formula; case; functional; remark; result
reactant complex of the gas-phase reaction RuCp2 + C6H5OH → Ru(OC6H5)Cp + CpH; "singlet; second reactant: a molecular model of a phenolic hydroxyl; surface modeled: an oxidised carbon mask, or a resist"; PBE0-D3(BJ)//ωB97X-D3(BJ); not checked against measurements; relative enthalpy at 298 K (vs. separated reactants) -32.4 kJ mol⁻¹
an isolated pair of neutral Re and Hg atoms; lowest electronic state found, head-on collision, by centre-of-mass energy; scalar-relativistic MP2; "not checked against measurements; lacks spin-orbit coupling, which matters here; less sure, as one determinant describes the pair poorly"; "minimum approach distance at an energy of 10 eV 1.871 Å; minimum approach distance at an energy of 30 eV 1.583 Å"